Calculated properties

compound; system; functional; remark; segregation energy from layer 6 to the adatom position, negative if favored [eV]; E_seg(6→2), negative = favourable [eV]; energy change on moving the atom from the sixth to the fourth layer [eV]
clean AlN(000-1)-(2×2) surface with Al adatoms; neutral Y atom on Al's site, periodic surface cell, 1.00 nm²; rev-vdW-DF2//r2SCAN+rVV10; r2SCAN+rVV10 missed its lab check; -3.12; -2.32; -0.06